formula, symmetry, functional, remark, result
nickel pyrovanadate, C2/m, r2SCAN+U, -, high-frequency edge of the phonon DOS 1020 cm^-1; maximum ω_LO(Γ) 1020 cm^-1; average phonon frequency ⟨ω⟩ 379 cm^-1; Debye temp. (from avg. phonon frequency) 728 K; largest gap in the vibrational density of states (VDOS) 121 cm^-1; zero-point vibrational energy 70.6 meV per atom
ZnIrF6, R-3, r2SCAN, -, high-frequency edge of the phonon DOS 650 cm^-1; average phonon frequency ⟨ω⟩ 278 cm^-1; Debye temp. (from avg. phonon frequency) 534 K; largest gap in the vibrational density of states (VDOS) 8 cm^-1; zero-point vibrational energy 51.8 meV per atom; specific heat c_v at 298 K 0.450 J/g·K
Zr3Al2, P42/mnm, r2SCAN, -, high-frequency edge of the phonon DOS 393 cm^-1; average phonon frequency ⟨ω⟩ 194 cm^-1; Debye temp. (from avg. phonon frequency) 371 K; largest gap in the vibrational density of states (VDOS) 62 cm^-1; zero-point vibrational energy 36.0 meV per atom; specific heat c_v at 298 K 0.350 J/g·K
C8H8Cl2N4Zn, Ccce, r2SCAN+rVV10, -, high-frequency edge of the phonon DOS 3206 cm^-1; average phonon frequency ⟨ω⟩ 1028 cm^-1; Debye temp. (from avg. phonon frequency) 1972 K; largest gap in the vibrational density of states (VDOS) 1556 cm^-1; zero-point vibrational energy 191.1 meV per atom; specific heat c_v at 298 K 0.814 J/g·K
GdFeO3-type bismuth manganite, -, r2SCAN+U, -, high-frequency edge of the phonon DOS 596 cm^-1; maximum ω_LO(Γ) 596 cm^-1; average phonon frequency ⟨ω⟩ 283 cm^-1; Debye temp. (from avg. phonon frequency) 543 K; largest gap in the vibrational density of states (VDOS) 0 cm^-1; zero-point vibrational energy 52.7 meV per atom
MgFeCrO4, Imma, r2SCAN+U, -, high-frequency edge of the phonon DOS 686 cm^-1; maximum ω_LO(Γ) 674 cm^-1; average phonon frequency ⟨ω⟩ 395 cm^-1; Debye temp. (from avg. phonon frequency) 757 K; largest gap in the vibrational density of states (VDOS) 15 cm^-1; zero-point vibrational energy 73.4 meV per atom
PtS2O6F2, P-3, r2SCAN+rVV10, -, high-frequency edge of the phonon DOS 1299 cm^-1; maximum ω_LO(Γ) 1299 cm^-1; average phonon frequency ⟨ω⟩ 473 cm^-1; Debye temp. (from avg. phonon frequency) 907 K; largest gap in the vibrational density of states (VDOS) 199 cm^-1; zero-point vibrational energy 87.9 meV per atom
K2CO3, P21/c, r2SCAN, -, high-frequency edge of the phonon DOS 1514 cm^-1; maximum ω_LO(Γ) 1514 cm^-1; average phonon frequency ⟨ω⟩ 436 cm^-1; Debye temp. (from avg. phonon frequency) 836 K; largest gap in the vibrational density of states (VDOS) 415 cm^-1; zero-point vibrational energy 81.1 meV per atom
MnAsO4, P21/c, r2SCAN+U, -, high-frequency edge of the phonon DOS 939 cm^-1; maximum ω_LO(Γ) 939 cm^-1; average phonon frequency ⟨ω⟩ 415 cm^-1; Debye temp. (from avg. phonon frequency) 795 K; largest gap in the vibrational density of states (VDOS) 132 cm^-1; zero-point vibrational energy 77.1 meV per atom
CuNiO2, C2/m, r2SCAN+U, -, high-frequency edge of the phonon DOS 591 cm^-1; maximum ω_LO(Γ) 576 cm^-1; average phonon frequency ⟨ω⟩ 323 cm^-1; Debye temp. (from avg. phonon frequency) 620 K; largest gap in the vibrational density of states (VDOS) 0 cm^-1; zero-point vibrational energy 60.1 meV per atom
magnesium hydrogen selenite, P21/c, r2SCAN, -, high-frequency edge of the phonon DOS 3043 cm^-1; maximum ω_LO(Γ) 3043 cm^-1; average phonon frequency ⟨ω⟩ 603 cm^-1; Debye temp. (from avg. phonon frequency) 1157 K; largest gap in the vibrational density of states (VDOS) 1568 cm^-1; zero-point vibrational energy 112.1 meV per atom
GdMoO4F, P21/c, r2SCAN, -, high-frequency edge of the phonon DOS 988 cm^-1; average phonon frequency ⟨ω⟩ 351 cm^-1; Debye temp. (from avg. phonon frequency) 674 K; largest gap in the vibrational density of states (VDOS) 255 cm^-1; zero-point vibrational energy 65.3 meV per atom; specific heat c_v at 298 K 0.400 J/g·K
BiTeO4, C2, r2SCAN, -, high-frequency edge of the phonon DOS 741 cm^-1; maximum ω_LO(Γ) 741 cm^-1; average phonon frequency ⟨ω⟩ 326 cm^-1; Debye temp. (from avg. phonon frequency) 626 K; largest gap in the vibrational density of states (VDOS) 15 cm^-1; zero-point vibrational energy 60.7 meV per atom
LaCuSe2, P21/c, r2SCAN, -, high-frequency edge of the phonon DOS 213 cm^-1; maximum ω_LO(Γ) 213 cm^-1; average phonon frequency ⟨ω⟩ 122 cm^-1; Debye temp. (from avg. phonon frequency) 234 K; largest gap in the vibrational density of states (VDOS) 0 cm^-1; zero-point vibrational energy 22.7 meV per atom
infinite-layer SrCuO2, P4/mmm, r2SCAN, "may be too low, without LO-TO splitting", high-frequency edge of the phonon DOS 549 cm^-1
scandium sesquisulfide, Pnma, r2SCAN, -, high-frequency edge of the phonon DOS 439 cm^-1; maximum ω_LO(Γ) 439 cm^-1; average phonon frequency ⟨ω⟩ 221 cm^-1; Debye temp. (from avg. phonon frequency) 423 K; largest gap in the vibrational density of states (VDOS) 0 cm^-1; zero-point vibrational energy 41.0 meV per atom
ZnPtSbO6, P-31c, r2SCAN, "may be too low, without LO-TO splitting", high-frequency edge of the phonon DOS 669 cm^-1
MnGa, R-3m, r2SCAN, -, high-frequency edge of the phonon DOS 276 cm^-1; average phonon frequency ⟨ω⟩ 164 cm^-1; Debye temp. (from avg. phonon frequency) 316 K; largest gap in the vibrational density of states (VDOS) 0 cm^-1; zero-point vibrational energy 30.6 meV per atom; specific heat c_v at 298 K 0.378 J/g·K
CdZnSi2P4, I-4, r2SCAN, -, high-frequency edge of the phonon DOS 508 cm^-1; maximum ω_LO(Γ) 508 cm^-1; average phonon frequency ⟨ω⟩ 275 cm^-1; Debye temp. (from avg. phonon frequency) 528 K; largest gap in the vibrational density of states (VDOS) 51 cm^-1; zero-point vibrational energy 51.2 meV per atom
Nd3Au3Sb4, I-43d, r2SCAN+rVV10, -, high-frequency edge of the phonon DOS 164 cm^-1; average phonon frequency ⟨ω⟩ 105 cm^-1; Debye temp. (from avg. phonon frequency) 201 K; largest gap in the vibrational density of states (VDOS) 0 cm^-1; zero-point vibrational energy 19.5 meV per atom; specific heat c_v at 298 K 0.161 J/g·K
SrBiO2Cl, Cmcm, r2SCAN, -, high-frequency edge of the phonon DOS 597 cm^-1; maximum ω_LO(Γ) 597 cm^-1; average phonon frequency ⟨ω⟩ 232 cm^-1; Debye temp. (from avg. phonon frequency) 445 K; largest gap in the vibrational density of states (VDOS) 25 cm^-1; zero-point vibrational energy 43.1 meV per atom
AgHf2(PO4)3, R-3c, r2SCAN, -, high-frequency edge of the phonon DOS 1249 cm^-1; maximum ω_LO(Γ) 1249 cm^-1; average phonon frequency ⟨ω⟩ 467 cm^-1; Debye temp. (from avg. phonon frequency) 895 K; largest gap in the vibrational density of states (VDOS) 353 cm^-1; zero-point vibrational energy 86.8 meV per atom
MnTi(SO4)3, R3c, r2SCAN+U, -, high-frequency edge of the phonon DOS 1331 cm^-1; average phonon frequency ⟨ω⟩ 509 cm^-1; Debye temp. (from avg. phonon frequency) 976 K; largest gap in the vibrational density of states (VDOS) 240 cm^-1; zero-point vibrational energy 94.6 meV per atom; specific heat c_v at 298 K 0.694 J/g·K
orthorhombic copper germanate, Pmma, r2SCAN+rVV10, -, high-frequency edge of the phonon DOS 868 cm^-1; average phonon frequency ⟨ω⟩ 391 cm^-1; Debye temp. (from avg. phonon frequency) 750 K; largest gap in the vibrational density of states (VDOS) 83 cm^-1; zero-point vibrational energy 72.7 meV per atom; specific heat c_v at 298 K 0.494 J/g·K